compound & symmetry & method & mean atomic volume [Å3/atom] \\
\hline
TiSi$_{7}$C$_{8}$ & P3m1 & PET-OMat-S (machine-learned potential) & 11 \\